With rev-vdW-DF2, we obtain for CH3C(CH2)N* → CH3C(CH)N* + H* on Al/Ni-terminated NiAl(110) a C-H separation at the saddle point for the dissociating bond of 1.75 Å, an imaginary frequency of the transition state (magnitude, rigid slab) of 750 cm^-1, a net Bader charge of the adsorbate at the transition state of -1.86 e and a ZPVE correction to the forward barrier height of -0.15 eV.
With scalar-relativistic LDA, we obtain for an isolated pair of neutral F and Na atoms (lowest electronic state found, relative to the separate atoms) (remark: not checked against measurements) an E_int at R = 0.8 Å of 56.17 eV, an E_int at R = 0.9 Å of 39.05 eV, an E_int at R = 1 Å of 25.23 eV, an E_int at R = 1.1 Å of 14.25 eV, an E_int at R = 1.2 Å of 6.524 eV and an E_int at R = 1.3 Å of 1.476 eV.
With HSE06 hybrid DFT, we obtain for F_O in amorphous In-Ga oxide (In:Ga = 2:1) (mean over 3 sites with 4 In around the replaced O) (remark: a learned potential made the glass; not checked against measurements; some of its traps are shallow in r2SCAN, and may ionise in a larger cell) an E_c − ε(−/+) of -1.30 eV.
With ωB97M-V/C-PCM//B3LYP-D4, we obtain for the aqueous-phase attack of the OH⁻ ion that cleaves the Si–N bond of Si(NH2)2(OH)-NHSiH3 (a cluster representing silicon nitride) (no further explicit waters, etchant at 1 mol/L, associative path) (remark: this method missed its lab check; with so few waters the separated reactants lie too high, so the etchant seems too reactive) a Gibbs free energy of association of the separated reactants into the reactant complex at 25 °C of -50.1 kJ mol⁻¹, a free energy of TS1 (Si–O formation with H transfer) relative to the isolated reactants at 25 °C of 9.6 kJ mol⁻¹, a G_rel of the intermediate (adduct, 25 °C, separated reactants as reference) of -37.3 kJ mol⁻¹, a ΔG(TS2, Si–N cleavage + H transfer) vs. separated reactants at 25 °C of 10.8 kJ mol⁻¹ and a product-complex free energy at 25 °C, referenced to the free reactants of -62.7 kJ mol⁻¹.
Calculations on the reaction CNH* → NH* + C* on Al-terminated Al3Ta(110) with optB88-vdW//rev-vdW-DF2 (remark: not checked against measurements) yield a Δ_rE for separately adsorbed species of -0.76 eV.
With r²SCAN+rVV10, we obtain for the reaction [C2H5O]* + Mo(CO)6 → [C2H5O]Mo(CO)5* + CO at a full inhibitor layer of ethanol (bound by EtOH → C2H5O* + ½ H2; 5.9 per nm²) on bare Mo(110) (1.54 nm² cell) (remark: not checked against measurements) an energy of the adsorbed products relative to the separated reactants of -1.07 eV.
Calculations on an isolated system of one neutral titanium atom and one neutral bismuth atom (lowest-energy spin-unrestricted solution found) with scalar-relativistic r²SCAN yield a twice the total spin projection (2S_z) at 0.3 Å of 1, a twice the total spin projection (2S_z) at 0.35 Å of 1, a twice the total spin projection (2S_z) at 0.4 Å of 1, a twice the total spin projection (2S_z) at 0.45 Å of 1, a twice the total spin projection (2S_z) at 0.5 Å of 1 and a twice the total spin projection (2S_z) at 0.6 Å of 1.
With DFT-LDA, we obtain for the perovskite polymorph of BaSnO3 ((110) film at -2% biaxial strain, space group Imma, pseudocubic axes a ≤ b, single domain at 0 K and fixed strain) (remark: not checked against measurements; functionals give different space groups) a minimum principal static relative permittivity of 16.6, a middle eigenvalue of ε_static of 18.2 and a largest principal static dielectric constant of 18.5.
With r2SCAN meta-GGA, we obtain for the IDB* configuration of the (10-10) inversion domain boundary in ZnO in P63mc (hole concentration 10×10²⁰ cm⁻³) (remark: not checked against measurements) a planar fault energy of 163 mJ/m².
Calculations on SnO2 (P42/mnm) with a substitutional bismuth concentration of 1.1×10²¹ cm⁻³ (4.17% of the tin positions) (periodic array of neutral dopants, at the undoped r2SCAN lattice, site symmetry mmm) with r2SCAN meta-GGA (remark: not checked against measurements) yield an avg. NN bond length at the Bi atom of 2.172 Å, a smallest interatomic separation between Bi and its nearest neighbors (NN) of 2.153 Å, a maximum nearest-neighbor (NN) distance d_max of Bi of 2.182 Å, an off-site displacement of the bismuth atom of 0.00 Å, a net magnetisation per impurity atom of 0.93 μB and an average nearest-neighbor distance of the replaced atom in the undoped crystal of 2.064 Å.
Calculations on the gas-phase dissociative ionization e⁻ + WEtF5 → WEtF4⁺ + F + 2 e⁻ with B2GP-PLYP-D3(BJ)//ωB97X-D3(BJ) (remark: not checked against measurements) yield a thermodynamic energy threshold E_thr at 0 K of 12.42 eV.
Calculations on Si(nPr)(OMe)3 adsorbed on bare Cu2O(111) (non-dissociative adsorption, θ = 0.81 nm⁻²) with rev-vdW-DF2//r²SCAN+rVV10 (remark: not checked against measurements) yield an energy of adsorption, negative when adsorption is favorable of -1.58 eV.
With r²SCAN-D4//ωB97X-D3(BJ), we obtain for the gas-phase dissociative ionization e⁻ + IrCp(C2H4)2 → IrCp(C2H4)⁺ + C2H4 + 2 e⁻ (remark: not checked against measurements) a thermodynamic energy threshold E_thr at 0 K of 9.00 eV.
Calculations on aqueous [Si(C6H5O3)(OH)3] (tetrahedral, singlet, ligand bound by 1 phenolic O; ligand, in any protonation state: maltolate) with ωB97M-V/SMD//B3LYP-D4 with no outer waters yield an IAO partial charge of Si of 1.94 e, an intrinsic atomic orbital charge on the maltolate ligand of -0.45 e, a ⟨q_IAO⟩ of the OH ligands of -0.50 e and a most positive IAO partial charge among the hydrogen atoms of 0.424 e.
With r²SCAN+rVV10, we obtain for a 4-atom Ta cluster on TiN(111), with a full layer of O in the places of the next N (lowest flat-lying form) (remark: an idealized termination; the flat form isn't level) a shortest Ta-Ta distance in the cluster of 2.46 Å, a shortest distance to a surface O atom of 1.95 Å, a cluster charge by Bader (QTAIM) partitioning of 3.24 e, a net spin magnetization of the cluster by Hirshfeld partitioning of 0.6 μB and an E_adh (vs. isolated cluster at its as-adsorbed geometry, positive if bound) of 9.26 eV.
Calculations on a slab model of the monoclinic Hf0.5Zr0.5O2 (-111) surface (P21/c, free-standing, 8 cation layers) (clean surfaces, Hf and Zr occupying alternate lattice planes) with r²SCAN+rVV10 (remark: not checked against measurements) yield a vertical distance from cation layer 1 to cation layer 2, counted from the face where the vacuum level is higher of 3.159 Å, a vertical distance from cation layer 2 to cation layer 3, counted from the face where the vacuum level is higher of 3.149 Å, a vertical distance from cation layer 3 to cation layer 4, counted from the face where the vacuum level is higher of 3.149 Å, a vertical distance from cation layer 4 to cation layer 5, counted from the face where the vacuum level is higher of 3.149 Å, a vertical distance from cation layer 5 to cation layer 6, counted from the face where the vacuum level is higher of 3.150 Å and a vertical distance from cation layer 6 to cation layer 7, counted from the face where the vacuum level is higher of 3.151 Å.
With LAK on r²SCAN geometries, we obtain for an O atom (bonded to 1 In and 2 Zn at 1.89 to 2.09 Å) in melt-quenched amorphous InGaZnO4 (quench rate 270 K/ps) (undefected host, quenched structure no. 2) (remark: such values missed their lab check; a learned potential made the glass) a ¹⁷O quadrupolar coupling constant C_Q of 1.60 MHz.
Calculations on wurtzite-structure GaN with 8.33% of its cation sites occupied by In (no applied stress, one SQS realization with cell contents Ga44In4N48, uniformly poled (one domain)) with r²SCAN+rVV10 (remark: not checked against measurements) yield a C11 of 348 GPa, a C12 of 135 GPa, a C13 of 99 GPa, a C33 of 382 GPa and a C44 of 91 GPa.
With LDA on r²SCAN+rVV10 geometries, we obtain for a free-standing ZrO2 slab (parent phase: cubic Fm-3m, orientation: (111), cation layers: 5) (at -3% biaxial strain, bare, held to its symmetry) (remark: not checked against measurements) a ΔE_bulk of the parent crystal at the same strain vs. the strain-free m-phase (P21/c) of 116.8 meV per cation.
Calculations on ZnEt2 adsorbed on aminated monoclinic HfO2(001), with 3.8 bridging NH2 and 3.8 bridging OH per nm² (non-dissociative adsorption, θ = 0.95 nm⁻²) with r²SCAN+rVV10 (remark: not checked against measurements; the surface is metastable, as it has a lower form) yield an energy of adsorption, negative when adsorption is favorable of -1.14 eV.
Calculations on the gas-phase dissociative ionization e⁻ + ZrF4(NCMe) → ZrF4⁺ + MeCN + 2 e⁻ (NCMe: acetonitrile) with B2GP-PLYP-D3(BJ)//ωB97X-D3(BJ) (remark: not checked against measurements) yield a thermodynamic energy threshold E_thr at 0 K of 14.84 eV.
With scalar-relativistic r²SCAN, we obtain for an isolated system of one neutral niobium atom and one neutral cadmium atom (lowest-energy electronic state found) a HOMO energy at 1.3 Å of -4.35 eV, a HOMO energy at 1.4 Å of -4.26 eV, a HOMO energy at 1.5 Å of -4.19 eV, a HOMO energy at 1.6 Å of -4.14 eV, a HOMO energy at 1.8 Å of -4.08 eV and a HOMO energy at 2 Å of -3.73 eV.
Calculations on the Si vacancy on Si-terminated fluorite CoSi2(311) (unreconstructed surface, lowest-energy termination) with RPBE (remark: not checked against measurements; this ideal face wouldn't be stable in equilibrium) yield a ΔE_f^eff vs. stoichiometric bulk at 300 °C of 0.31 eV.
With r²SCAN+rVV10, we obtain for one Nb atom on free-standing monolayer 1H-MoS2 with one S vacancy in the upper face (where it lands from above) a Bader charge of Nb of 0.96 e, a Hirshfeld magnetic moment of Nb of 0.94 μB, a M_tot of 1 μB, a minimum Nb–Mo distance of 2.62 Å and a minimum Nb–S distance of 2.69 Å.
Calculations on W 3-atom cluster on α-cristobalite SiO2(101) with 4.9 Cl per square nanometre with r²SCAN+rVV10 (remark: this method missed its lab check; reactions weren't searched for, so a lower one may exist) yield an energy of a surface-bond-breaking form relative to the ground-state intact form of -3.32 eV.
With PBEsol + Boltzmann transport with a constant relaxation time, we obtain for LaAuGe in P63mc (r2SCAN structure) (remark: the same calculation in r2SCAN missed its lab check on Hall coefficients for a constant mean free path; the mean Hall coefficient's sign depends on the scattering that is assumed; so anisotropic that a polycrystal's value can lie far from the mean) an ordinary R_H at 295 K (H ∥ a, low-field limit, negative if electron-like) of 57.3 ×10⁻¹⁰ m³/C, a weak-field ordinary Hall constant at 295 K for a c-axis field (positive if hole-like) of 77.8 ×10⁻¹⁰ m³/C and a direction-averaged initial slope dρ_H/dB of the ordinary Hall resistivity at 295 K (negative if electron-like) of 64.1 ×10⁻¹⁰ m³/C.
Calculations on NH2(ads) on N-precovered Rh(111) with an N areal density of 6.0 × 10^14 cm⁻² (in-plane cell area 1.01 nm²) with RPBE//rev-vdW-DF2 (remark: the same calculation in rev-vdW-DF2 missed its lab check on clean surfaces; the layer has a lower arrangement that the search missed) yield a formation energy relative to NH3(g) and H2(g) of 0.24 eV and a change in adsorption energy relative to the clean surface (positive = weaker binding) of 0.16 eV.
With DFT (PBEsol), we obtain for B2 IrAl in Pm-3m (remark: not checked against measurements) a S_F, summed over both spins of 13.4 Å⁻², an average Fermi velocity of 9.03 ×10⁵ m/s and a DOS at E_F of 0.194 states/(eV atom).
Calculations on Cl at the Cu(111)/α-Al2O3(0001) coincidence interface with Al-terminated α-Al2O3 (lowest-energy site, one solute atom per 0.72 nm², 13:4 surface unit cell match, twist angle 13.9°, Al2O3 strain -4.2% and -4.2%) with r2SCAN meta-GGA (remark: an idealized interface, with no sites tried inside the Al2O3) yield a closest Cl-Al separation at the solute atom of 2.22 Å, a closest Cl-Cu separation at the solute atom of 2.46 Å, a closest Cl-O separation at the solute atom of 2.98 Å, a Bader charge of solute Cl of -0.75 e and a Voronoi volume of the Cl solute of 15.8 Å3.
With HSE06 hybrid DFT, we obtain for a hydrogen–vacancy defect pair (H_{i}–V_{O}) in HfSiO4 in I41/amd (charge -2, spin 1/2, about C1 symmetry, nucleus: O with 1 Si at 1.62 Å and 2 Hf at 2.09 to 2.27 Å, 2.27 Å from the atom with the most spin) an atomic p spin population ρ_p (PAW sphere) of 0.014 electrons.
Calculations on gaseous TeMe(vinyl) (name: methyl(vinyl)tellurium) with ωB97M-V//ωB97X-D3(BJ) yield an energy of the optimised cation relative to the vertically ionised molecule of -0.06 eV.
With scalar-relativistic Hartree-Fock, we obtain for an isolated system of one neutral oxygen atom and one neutral osmium atom (lowest-energy state found, classical scattering from the repulsive branch, as a function of c.m. collision energy) (remark: not checked against measurements) a MTCS at 100 eV of 2.74 Å², a MTCS at 300 eV of 1.74 Å², a MTCS at 1000 eV of 0.933 Å² and a MTCS at 3000 eV of 0.455 Å².